DFT results

With DFT-PBEsol, we obtain for rock-salt HfC an atomic volume of 12 Å^3/atom.

Calculations on La2YO3 (P-3m1) with MACE-MPA-0 (machine-learned potential) yield an atomic volume of 16 Å^3/atom.